Calculated properties

Calculations on the (10-10) facet of CrAs (P63/mmc, no. 194) with DFT-r2SCAN yield a surface energy γ of 1.4 J/m².
Calculations on Ba3Lu2O6 (I4/mmm, no. 139) with DFT-r2SCAN yield a density of 7.20 g/cm^3, an E_hull (compound itself excluded from the hull) of 16 meV/atom and an energy of cohesion of 6.16 eV atom⁻¹.
With DFT-PBEsol, we obtain for Cu5Sn2 (Cmcm, no. 63) a bulk elastic modulus of 115 GPa.
With DFT-r2SCAN, we obtain for Mg3Ni4Al2 (P-3m1, no. 164) a mean atomic volume of 13 A^3/atom.
Calculations on Li2NiMn(PO4)2 (P21/m, no. 11) with DFT-HSE06 (remark: with a line 92% as strong at 959 cm⁻¹) yield a wavenumber of the most intense infrared band (HSE06) of 1041 cm-1.
Calculations on GaIrO4 (I41md, no. 109) with Meep, on r2SCAN yield a dense L/S contrast of the mask of 99.9 % and a mask ΔBF between two pitches of 11.3 nm.
Calculations on ilmenite-type MgSnO3 (R-3) with DFT-r2SCAN yield a calculated Eg of 3.5 eV. As measured, MgSnO3 (phase not stated) has an optical gap of 3.38 eV (film, direct allowed, spray-deposited from 1:1 Mg:Sn solution, annealed at 500 C, Tauc plot).
Calculations on Ti2ZnN (Cmcm, no. 63) with phonons alone in r2SCAN, at 300 K yield an electron MFP at room temperature (r²SCAN, incl. SOC correction if any) of 3.8 nm and an intrinsic (phonon-limited) resistivity ρe-ph at room temperature (r²SCAN plus SOC correction, if any) of 54.54 μΩ cm.
Calculations on Mg3MnTe4 (P-3m1, no. 164) with r2SCANh yield a calculated band gap with SOC of 2.09 eV, a density of 5.08 g/cm^3 and an E_hull (compound itself excluded from the hull) of 61 meV/atom.
With DFT-HSE06, we obtain for Zn2BeO3 (Imm2, no. 44) a lattice contribution to the a-axis thermal conductivity at room temperature (HSE06 + BTE) of 23.41 W/(m K), a lattice contribution to the thermal conductivity along b at room temperature (Boltzmann transport, HSE06 hybrid functional) of 23.14 W/(m K), a HSE06 lattice thermal conductivity κ_lat in the c direction at room temperature from the phonon Boltzmann equation of 20.35 W/(m K), a κ-weighted median phonon MFP (HSE06, BTE, 300 K) of 75.1 nm, an isotropic average of κl at room temperature in the absence of isotopic disorder (HSE06 Boltzmann transport calculation) of 24.20 W/(m K) and a four-phonon scattering fraction for heat-carrying phonons at room temperature (BTE, HSE06) of 5.0 %.
With DFT-r2SCAN, we obtain for the (112) facet of AgCu2SbSe4 (I-4, no. 82) a surface energy γ of 0.3 J/m².
With DFT-r2SCAN, we obtain for the (311) facet of Ru2TcGa (Fm-3m, no. 225) a WF of 4.4 eV.